Computed values

compound; space group; case; theory; result
Li2ScTaCo4; R-3m; -; rSCAN; calculated band gap 0.00 eV
ordered FeGe0.25Si0.75; R3; -; SevenNet-l3i5 (machine-learned potential); energy of formation -0.43 eV per atom
PtS2; -; 2D form; PBE; "mean distance to the nearest neighbour 2.400 Å; height between the outermost atoms 2.456 Å; lattice constant a 3.571 Å; mean distance from the S site to its 3 nearest neighbours 2.400 Å"
Sn2TiS3Se3; P3m1; -2.4% uniaxial strain along [1-100]; SevenNet-l3i5+D3(BJ) (machine-learned potential); volume 22.4 Å³ per atom
InGaPAs; P3m1; -; PBE; volume 25.1 Å³ per atom
Ni4Ge3As9; Cm; -; PBE; volume 18.3 Å³ per atom
Cu2PI; P-6m2; at 1.5 GPa; rev-vdW-DF2; density of states within about 0.4 eV of the Fermi level 0.379 states/eV per atom
Cr2SbTe; P-6m2; +1.2% biaxial strain in the (0001) plane; PBEsol; calculated band gap 0.00 eV
LiInTe; Pnma; -; PBEsol; calculated band gap 0.52 eV
HgAu; P63/mmc; on the lattice of AuSn; LDA; "density of states within about 0.2 eV of the Fermi level 0.243 states/eV per atom; mean Fermi velocity 11.49 10⁵ m/s"
WCaBa2O6; I4/m; -1.5% biaxial strain in the (110) plane; vdW-DF; "energy relative to the unstrained cell 5.240 meV/atom; mean in-plane stress, positive in tension -3.691 GPa"
ordered Ga0.5Al0.5As; C222; -1.5% biaxial strain in the (010) plane; GLLB-SC; calculated band gap 1.81 eV